Calculated properties

At the r²SCAN level, interstitial O at the Σ75 (3 -4 0)/(2 -11 10) 52.2° asymmetric grain boundary in CsCl-type NiAl (stability rank 45 (of 141 sites, from the most stable down) by ML interatomic potential, 0.81 solute atoms per nm² of area) (remark: not checked against measurements; counted from an added atom in the bulk, though it's lower there on a host's site) shows a segregation energy from an interstitial site in bulk NiAl (negative if bound) of -1.04 eV.